Relaxed structures from a DFT study of an ordered monolayer of the phosphonic acid C4H11O3P (R-PO(OH)2 → RPO3H* + H*, R = butyl, H* on a surface anion) on bare Cu2O(111)

They can include metastable forms, forms that only their symmetry keeps from distorting, and reference structures, such as a clean host or a free molecule. Many lattices were held, and may come from another functional. Learned potentials proposed many of the starting structures, and made any amorphous part.

A slab (12 C, 32 Cu, 33 H, 25 O and 3 P atoms), relaxed in rev-vdW-DF2 with the first 24 atoms held:
105
Lattice="0 10.3618 0 -5.9824 0 0 0 0 36" pbc="T T F"
O -2.482 1.739 1
O -5.474 6.92 1
Cu -1.04 2.603 1.627
Cu -4.031 7.784 1.627
Cu -2.604 0.077 1.687
Cu -3.858 2.662 1.716
Cu -5.595 5.258 1.687
Cu -0.867 7.843 1.716
O -5.477 3.472 2.111
O -2.486 8.653 2.111
Cu -2.011 4.684 2.224
Cu -5.002 9.865 2.224
O -0.15 0.395 3.472
O -3.141 5.576 3.472
Cu -5.933 3.676 3.914
Cu -2.941 8.857 3.914
Cu -4.649 1.229 4.211
Cu -1.657 1.218 4.158
Cu -4.649 6.399 4.158
Cu -1.658 6.41 4.211
Cu -3.211 3.872 4.253
Cu -0.219 9.053 4.253
O -3.14 2.11 4.836
O -0.149 7.291 4.836
O -0.242 3.846 5.787
O -3.212 8.972 5.797
Cu -4.691 9.858 6.547
Cu -0.24 2.133 6.589
Cu -4.733 4.69 6.586
Cu -1.731 4.693 6.578
Cu -3.206 7.282 6.617
Cu -1.73 9.833 6.573
Cu -3.229 2.026 6.653
Cu -0.158 7.314 6.665
O -0.221 0.362 7.255
O -3.229 5.553 7.343
O -3.341 1.958 8.469
O -0.161 7.379 8.5
Cu -4.892 2.905 8.9
Cu -1.793 2.892 8.9
Cu -0.242 5.593 8.907
Cu -3.274 0.192 8.991
Cu -0.16 0.202 9.112
Cu -1.722 8.162 9.094
Cu -3.33 5.417 9.214
Cu -4.604 8.112 9.202
O -0.374 3.886 9.617
O -3.148 8.964 10.016
H -0.316 3.947 10.627
H -2.994 9.195 10.976
O -0.136 10.313 10.99
O -3.342 5.207 11.077
O -1.747 1.919 11.203
H -3.134 2.299 11.195
O -4.089 2.723 11.195
H -0.2 8.712 11.372
O -0.335 7.751 11.671
P -1.111 0.75 11.922
P -4.094 4.149 11.904
O -5.594 4.422 12.1
O -2.269 10.114 12.393
H -0.153 5.403 12.937
H -5.817 2.294 13.088
H -3.905 7.233 13.093
H -1.883 9.408 13.119
H -2.162 3.785 13.216
H -4.283 8.953 13.177
P -0.239 7.613 13.264
H -5.241 0.653 13.425
C -0.165 1.28 13.368
C -3.235 3.859 13.466
O -0.584 6.133 13.585
C -4.504 7.978 13.649
H -3.571 2.848 13.765
O -1.195 8.548 13.974
H -2.991 5.799 14.363
H -1.855 1.823 14.638
C -3.462 4.839 14.615
C -0.881 1.314 14.725
H -4.543 5.017 14.756
H -1.095 0.286 15.055
C -4.133 8.015 15.143
H -3.079 7.712 15.233
H -3.751 10.131 15.152
H -5.951 3.11 15.522
H -4.967 1.66 15.706
H -4.73 7.276 15.707
C -0.022 2.034 15.772
H -1.765 4.203 15.772
C -4.284 9.392 15.781
H -5.347 9.68 15.785
C -2.854 4.309 15.915
H -3.247 3.293 16.103
H -2.672 6.185 17.019
C -3.123 5.187 17.135
C -0.535 1.843 17.199
H -2.645 9.185 17.2
C -3.72 9.437 17.2
H -1.577 2.183 17.301
H -4.206 5.325 17.297
H -0.505 0.779 17.486
H -3.831 0.074 17.651
H -5.907 2.405 17.924
H -4.232 8.714 17.856
H -2.703 4.734 18.047

A slab (12 C, 32 Cu, 33 H, 25 O and 3 P atoms), relaxed in rev-vdW-DF2 with the first 24 atoms held:
105
Lattice="0 10.3618 0 -5.9824 0 0 0 0 36" pbc="T T F"
O -2.482 1.739 1
O -5.474 6.92 1
Cu -1.04 2.603 1.627
Cu -4.031 7.784 1.627
Cu -2.604 0.077 1.687
Cu -3.858 2.662 1.716
Cu -5.595 5.258 1.687
Cu -0.867 7.843 1.716
O -5.477 3.472 2.111
O -2.486 8.653 2.111
Cu -2.011 4.684 2.224
Cu -5.002 9.865 2.224
O -0.15 0.395 3.472
O -3.141 5.576 3.472
Cu -5.933 3.676 3.914
Cu -2.941 8.857 3.914
Cu -4.649 1.229 4.211
Cu -1.657 1.218 4.158
Cu -4.649 6.399 4.158
Cu -1.658 6.41 4.211
Cu -3.211 3.872 4.253
Cu -0.219 9.053 4.253
O -3.14 2.11 4.836
O -0.149 7.291 4.836
O -0.224 3.906 5.783
O -3.238 8.941 5.784
Cu -0.243 2.173 6.484
Cu -4.697 9.88 6.51
Cu -1.752 9.86 6.471
Cu -4.7 4.694 6.599
Cu -1.726 4.688 6.601
Cu -3.205 7.226 6.586
Cu -3.265 2.202 6.665
Cu -0.108 7.138 6.664
O -0.25 0.416 7.124
O -3.207 5.516 7.412
O -3.389 2.29 8.498
O -0.095 7.084 8.507
Cu -1.645 8.076 8.656
Cu -3.284 0.479 8.88
Cu -4.569 8.076 8.859
Cu -0.434 0.596 8.962
Cu -1.837 3.079 9.094
Cu -4.902 3.02 9.228
Cu -0.262 5.42 9.247
Cu -3.143 5.667 9.299
O -3.069 9.05 9.384
O -0.397 3.765 10.082
H -2.881 8.928 10.372
O -0.577 0.709 10.824
H -0.605 3.645 11.089
O -4.033 0.469 11.242
O -3.176 5.812 11.21
H -0.513 8.469 11.417
O -5.526 8.808 11.36
O -2.035 8.119 11.538
P -5.447 0.02 11.63
H -3.563 4.455 11.991
H -3.214 1.009 12.09
P -2.521 6.836 12.193
O -3.713 3.617 12.549
O -1.138 3.599 12.51
H -1.164 5.142 12.754
O -2.545 1.432 12.885
O -1.277 6.151 12.905
H -4.654 7.486 12.939
P -2.388 2.941 13.103
C -5.647 0.267 13.413
C -3.722 7.259 13.481
H -5.86 1.341 13.558
H -1.686 9.914 13.687
H -4.639 0.086 13.831
H -3.359 8.213 13.905
H -0.446 8.681 13.946
C -0.692 9.741 14.121
H -4.293 5.28 14.179
C -3.978 6.248 14.604
C -2.28 3.147 14.891
H 0 6.918 15
H -2.166 4.221 15.107
H -1.32 2.673 15.17
H -3.039 6.072 15.161
H -3.551 1.473 15.396
H -4.378 3.035 15.42
C -5.058 6.737 15.573
C -0.736 10.006 15.628
C -3.431 2.531 15.688
H -0.878 0.725 15.808
H -2.836 9.521 15.949
H -4.751 7.709 16
H -5.739 9.755 16.077
H -1.736 8.141 16.173
H -5.708 4.786 16.299
C -1.845 9.227 16.335
C -5.351 5.75 16.701
C -3.206 2.616 17.199
H -4.451 5.548 17.306
H -0.145 6.136 17.381
H -1.844 9.408 17.422
H -2.277 2.072 17.455
H -3.033 3.669 17.486
H -4.547 0.985 17.747
H -5.309 2.593 17.78
C -4.377 2.045 17.998
H -4.197 2.109 19.082

A slab (32 Cu and 16 O atoms), relaxed in rev-vdW-DF2 with the first 24 atoms held:
48
Lattice="0 10.3618 0 -5.9824 0 0 0 0 36" pbc="T T F"
O -2.482 1.739 1
O -5.474 6.92 1
Cu -1.04 2.603 1.627
Cu -4.031 7.784 1.627
Cu -2.604 0.077 1.687
Cu -3.858 2.662 1.716
Cu -5.595 5.258 1.687
Cu -0.867 7.843 1.716
O -5.477 3.472 2.111
O -2.486 8.653 2.111
Cu -2.011 4.684 2.224
Cu -5.002 9.865 2.224
O -0.15 0.395 3.472
O -3.141 5.576 3.472
Cu -5.933 3.676 3.914
Cu -2.941 8.857 3.914
Cu -4.649 1.229 4.211
Cu -1.657 1.218 4.158
Cu -4.649 6.399 4.158
Cu -1.658 6.41 4.211
Cu -3.211 3.872 4.253
Cu -0.219 9.053 4.253
O -3.14 2.11 4.836
O -0.149 7.291 4.836
O -0.323 3.847 5.751
O -3.128 9.031 5.774
Cu -0.193 2.092 6.388
Cu -3.228 7.268 6.391
Cu -4.838 4.722 6.5
Cu -1.824 4.701 6.456
Cu -4.584 9.927 6.505
Cu -1.614 9.881 6.465
Cu -3.314 2.226 6.693
Cu -0.044 7.421 6.694
O -0.12 0.381 7.18
O -3.323 5.554 7.169
O -3.537 2.405 8.552
O -5.843 7.589 8.554
Cu -0.757 1.266 8.746
Cu -2.648 6.414 8.735
Cu -3.157 0.647 9.039
Cu -5.138 3.234 9.029
Cu -0.244 5.834 9.042
Cu -4.24 8.406 9.038
Cu -2.002 3.333 9.08
Cu -1.404 8.496 9.085
O -0.541 4.186 9.747
O -2.857 9.363 9.751
